Computed values

Crystal  Space group  Case  Functional  Remark  Result
Pd<sub>5</sub>Sc<sub>4</sub>Ca  -  (110) slab, thickness: approx. 9 Å, indexing: ordered cell, substitution: La for outermost Ca  DFT-PBEsol  -  average nearest-neighbor distance 2.712 angstrom; geometric thickness (center to center of the outermost atoms) 7.626 angstrom; shortest interatomic distance between a substituted site and the remainder of the film 3.112 angstrom
CoAuS<sub>2</sub>  R-3m  (10-10) surface, t<sub>film</sub> = 4.8 Å  DFT (r2SCAN)  doubtful  average nearest-neighbor distance 2.238 angstrom; separation of the film's two opposite outermost atomic planes 4.722 angstrom; shortest interatomic distance d<sub>min</sub> 2.170 angstrom
Mg<sub>6</sub>S<sub>5</sub>Se  C2/m  (0 1 0) surface, t<sub>film</sub> = 11.1 Å  hybrid DFT (HSE06)  -  average nearest-neighbor distance 2.492 angstrom; separation of the film's two opposite outermost atomic planes 9.441 angstrom; shortest interatomic distance d<sub>min</sub> 2.440 angstrom
RhIrTi<sub>4</sub>  P4/mmm  (1 0 1) surface, t<sub>film</sub> = 5.8 Å  DFT (r2SCAN)  -  average nearest-neighbor distance 2.517 angstrom; separation of the film's two opposite outermost atomic planes 4.879 angstrom; shortest interatomic distance d<sub>min</sub> 2.468 angstrom
TiSnS4  Imma  (110) surface, 10.0 Å film  DFT (r2SCAN)  -  average nearest-neighbor distance 2.383 angstrom; separation of the film's two opposite outermost atomic planes 8.360 angstrom; shortest interatomic distance d<sub>min</sub> 2.288 angstrom
BiCaS<sub>2</sub>Br  C2/m  (1 0 0) surface, t<sub>film</sub> = 13.2 Å  hybrid DFT (HSE06)  -  average nearest-neighbor distance 2.661 angstrom; separation of the film's two opposite outermost atomic planes 11.62 angstrom; shortest interatomic distance d<sub>min</sub> 2.448 angstrom
SrRbCl2Br (100)  P4/mbm  thickness t = 3.8 Å  hybrid DFT (HSE06)  -  average nearest-neighbor distance 2.949 angstrom; separation of the film's two opposite outermost atomic planes 2.311 angstrom; shortest interatomic distance d<sub>min</sub> 2.736 angstrom
Hf2 In1 Ni4 Zn1  -  thin film exposing the (10-10) face, roughly 7 Å in thickness, outermost Ni sites occupied by Pt  DFT-PBEsol  -  average nearest-neighbor distance 2.520 angstrom; geometric thickness (center to center of the outermost atoms) 7.566 angstrom; shortest interatomic distance between a substituted site and the remainder of the film 2.519 angstrom
PbCaBa  P4/nmm  (1 0 1) surface, t<sub>film</sub> = 17.8 Å  DFT (r2SCAN)  -  average nearest-neighbor distance 3.346 angstrom; separation of the film's two opposite outermost atomic planes 17.54 angstrom; shortest interatomic distance d<sub>min</sub> 3.118 angstrom
Pd<sub>4</sub>Nb  I4/m  (1 0 0) surface, t<sub>film</sub> = 15.6 Å  DFT (r2SCAN)  -  average nearest-neighbor distance 2.709 angstrom; separation of the film's two opposite outermost atomic planes 14.91 angstrom; shortest interatomic distance d<sub>min</sub> 2.650 angstrom
Ca2NiCu  R3m  (11-20) surface, 8.1 Å film  DFT (r2SCAN)  -  average nearest-neighbor distance 2.581 angstrom; separation of the film's two opposite outermost atomic planes 6.123 angstrom; shortest interatomic distance d<sub>min</sub> 2.283 angstrom
AlCuCoTa  F-43m  (1 1 0) surface, t<sub>film</sub> = 6.3 Å  DFT (r2SCAN)  -  average nearest-neighbor distance 2.462 angstrom; separation of the film's two opposite outermost atomic planes 4.649 angstrom; shortest interatomic distance d<sub>min</sub> 2.389 angstrom